| formula | space group | case | functional | remark | E_f [eV/atom] | lab value |
|---|---|---|---|---|---|---|
| La2CoGaO6 | R-3 | - | PBE+U | - | -2.85 | - |
| orthorhombic Al₉MoTaTi | Fmm2 | - | DFT (r2SCAN) | doubtful: it includes the strain energy of another functional's geometry | -0.40 | - |
| tetragonal WHfLi₂O₆ | P4/m | - | DFT (r2SCAN) | doubtful: it includes the strain energy of another functional's geometry | -2.70 | - |
| SbNbO4 | Pnna | - | DFT (PBE) | - | -2.11 | - |
| hexagonal SiC (silicon carbide) | P6₃/mmc | - | DFT (PBE) | - | 0.51 | SiC (cubic, beta, F-43m): formation enthalpy = -0.338 eV/atom (298.15 K) |
| rhombohedral Ti₃La₄O₁₂ | R-3 | - | DFT (PBE) | - | -3.36 | - |
| rhombohedral Nb₂LiCsO₆ | R32 | - | MACE-MPA-0 (machine-learned potential) | - | -2.37 | - |
| Y3InN4 | Pm-3m | - | DFT-LDA | - | -1.50 | - |
| orthorhombic TiSiC₂ | Ima2 | - | rVV10 | doubtful: it includes the strain energy of another functional's geometry | -0.09 | - |
| tetragonal NbCrS₂O₁₀ | P4 | - | DFT (PBEsol) | - | -1.70 | - |
| rhombohedral Hg₃Pb₅S₄Se₄ | R3m | - | revPBE+D3(BJ) | - | -0.26 | - |
| rhombohedral LiAg₄F₅ | R-3m | - | SevenNet-0 (machine-learned potential) | doubtful: it relaxed to a cell whose proportions differ from the given one's by over 8% | -1.35 | - |
| Li2BiCl5 | I4/m | - | AM05 | - | -1.38 | - |
| cubic InNiAuMn | F-43m | - | DFT (PBEsol) | - | -0.01 | - |
| VSe2 | - | sheet | DFT (PBE) | - | -0.70 | - |
| tetragonal Zn₂VGe | P4/mmm | - | DFT (PBE) | - | 0.01 | - |